Simulation summary

- aqueous [Sn(C2H4NO2)(OH)4]⁻, octahedral, singlet, ligand bound by 1 amine N and 1 carboxyl O; ligand, in any protonation state: glycinate: ωB97M-V/SMD//B3LYP-D4 with no outer waters HOMO eigenvalue -10.140 eV, lowest virtual orbital energy εL (possibly a diffuse state) 0.515 eV, ΔE_solv (continuum model) -327.4 kJ mol⁻¹, dipole moment relative to the centre of mass 9.79 D
- aqueous [Ba(C4H4O6)(H2O)6] complex, distorted tricapped trigonal prismatic, singlet, ligand bound by 2 alcohol OH and 1 carboxyl O, protonated at coordinated alcohol O ×2; ligand, in any protonation state: L-tartrate: ωB97M-V/SMD//B3LYP-D4 with no outer waters HOMO eigenvalue -9.670 eV, lowest virtual orbital energy εL (possibly a diffuse state) 0.321 eV, ΔE_solv (continuum model) -353.0 kJ mol⁻¹, total dipole μ_tot 30.81 D
- [Zn(C2H8N2)3]²⁺ in aqueous solution, octahedral, singlet, ligand bound by 6 amine N; ligand, in any protonation state: ethylenediamine: ωB97M-V/SMD//B3LYP-D4 with no outer waters HOMO eigenvalue -9.403 eV, lowest virtual orbital energy εL (possibly a diffuse state) 0.669 eV, ΔE_solv (continuum model) -728.4 kJ mol⁻¹, dipole moment relative to the centre of mass 0.01 D
- aqueous [Ca(C2H3O2)(OH)(H2O)4] complex, distorted capped octahedral, singlet, ligand bound by 2 carboxyl O; ligand, in any protonation state: acetate: ωB97M-V/SMD//B3LYP-D4 with no outer waters HOMO eigenvalue -10.154 eV, lowest virtual orbital energy εL (possibly a diffuse state) 0.507 eV, ΔE_solv (continuum model) -151.3 kJ mol⁻¹, total dipole μ_tot 11.05 D
- [Fe(C2H8N2)2(H2O)2]²⁺ in aqueous solution, octahedral, quintet, ligand bound by 4 amine N; ligand, in any protonation state: ethylenediamine: ωB97M-V/SMD//B3LYP-D4 with no outer waters HOMO eigenvalue -8.321 eV, lowest virtual orbital energy εL (possibly a diffuse state) 0.620 eV, ΔE_solv (continuum model) -771.3 kJ mol⁻¹, dipole moment relative to the centre of mass 1.79 D
- [Mn(C6H5O7)(OH)(H2O)4]²⁻ dianion in the aqueous phase, distorted octahedral, sextet, ligand bound by 1 carboxyl O, protonated at alcohol O; ligand, in any protonation state: citrate: ωB97M-V/SMD//B3LYP-D4 with no outer waters HOMO eigenvalue -8.412 eV, lowest virtual orbital energy εL (possibly a diffuse state) 0.717 eV, ΔE_solv (continuum model) -806.3 kJ mol⁻¹, dipole moment relative to the centre of mass 18.49 D
- [AsO3(C2H4NO2)]²⁻ dianion in the aqueous phase, distorted tetrahedral, singlet, ligand bound by 1 amine N; ligand, in any protonation state: glycinate: ωB97M-V/SMD//B3LYP-D4 with no outer waters HOMO eigenvalue -9.647 eV, lowest virtual orbital energy εL (possibly a diffuse state) 0.918 eV, ΔE_solv (continuum model) -909.4 kJ mol⁻¹, dipole moment relative to the centre of mass 9.79 D
- [WO2(C3H2O4)2]²⁻ dianion in the aqueous phase, distorted octahedral, singlet, ligand bound by 4 carboxyl O; ligand, in any protonation state: malonate: ωB97M-V/SMD//B3LYP-D4 with no outer waters HOMO eigenvalue -10.083 eV, lowest virtual orbital energy εL (possibly a diffuse state) 0.517 eV, ΔE_solv (continuum model) -687.8 kJ mol⁻¹, dipole moment relative to the centre of mass 0.54 D
- aqueous [Hg(CH2N5)(OH)(H2O)] complex, T-shaped, singlet, ligand bound by 1 ring N; ligand, in any protonation state: 5-aminotetrazolate: ωB97M-V/SMD//B3LYP-D4 with no outer waters HOMO eigenvalue -8.930 eV, lowest virtual orbital energy εL (possibly a diffuse state) 0.546 eV, ΔE_solv (continuum model) -141.3 kJ mol⁻¹, total dipole μ_tot 13.48 D
- aqueous [Sc(C6H4O2)(OH)(H2O)3] complex, distorted octahedral, singlet, ligand bound by 2 phenolic O; ligand, in any protonation state: catecholate: ωB97M-V/SMD//B3LYP-D4 with no outer waters HOMO eigenvalue -7.400 eV, lowest virtual orbital energy εL (possibly a diffuse state) 0.553 eV, ΔE_solv (continuum model) -218.5 kJ mol⁻¹, total dipole μ_tot 16.11 D
- Hf(C3H2O4)2(OH)(H2O)2⁻ (aq), pentagonal bipyramidal, singlet, ligand bound by 4 carboxyl O; ligand, in any protonation state: malonate: ωB97M-V/SMD//B3LYP-D4 with no outer waters HOMO eigenvalue -9.996 eV, lowest virtual orbital energy εL (possibly a diffuse state) 0.688 eV, ΔE_solv (continuum model) -332.1 kJ mol⁻¹, dipole moment relative to the centre of mass 11.10 D
- aqueous [Co(C6H4O7)(H2O)3]⁻, octahedral, singlet, ligand bound by 1 alcohol O and 2 carboxyl O; ligand, in any protonation state: citrate: ωB97M-V/SMD//B3LYP-D4 with no outer waters HOMO eigenvalue -9.219 eV, lowest virtual orbital energy εL (possibly a diffuse state) 0.264 eV, ΔE_solv (continuum model) -424.0 kJ mol⁻¹, dipole moment relative to the centre of mass 21.57 D
- aqueous [MoO(SO4)(OH)(H2O)3] complex, distorted octahedral, doublet, ligand bound by 1 sulfuryl O; ligand, in any protonation state: sulfate: ωB97M-V/SMD//B3LYP-D4 with no outer waters HOMO eigenvalue -9.394 eV, lowest virtual orbital energy εL (possibly a diffuse state) -0.583 eV, ΔE_solv (continuum model) -303.4 kJ mol⁻¹, total dipole μ_tot 25.56 D
- [Ge(C7H4O3)(OH)4]²⁻ dianion in the aqueous phase, octahedral, singlet, ligand bound by 1 carboxyl O and 1 phenolic O; ligand, in any protonation state: salicylate: ωB97M-V/SMD//B3LYP-D4 with no outer waters HOMO eigenvalue -8.080 eV, lowest virtual orbital energy εL (possibly a diffuse state) 0.879 eV, ΔE_solv (continuum model) -823.0 kJ mol⁻¹, dipole moment relative to the centre of mass 12.46 D
- Ag(C2H3O2)(OH)⁻ (aq), linear, singlet, ligand bound by 1 carboxyl O; ligand, in any protonation state: acetate: ωB97M-V/SMD//B3LYP-D4 with no outer waters HOMO eigenvalue -9.068 eV, lowest virtual orbital energy εL (possibly a diffuse state) 0.802 eV, ΔE_solv (continuum model) -263.8 kJ mol⁻¹, dipole moment relative to the centre of mass 6.36 D
- aqueous species Ce(NO3)(H2O)8³⁺, tricapped trigonal prismatic, singlet, ligand bound by 1 O; ligand, in any protonation state: nitrate: ωB97M-V/SMD//B3LYP-D4 with no outer waters HOMO eigenvalue -11.012 eV, lowest virtual orbital energy εL (possibly a diffuse state) -3.531 eV, ΔE_solv (continuum model) -1983.7 kJ mol⁻¹, dipole moment relative to the centre of mass 27.25 D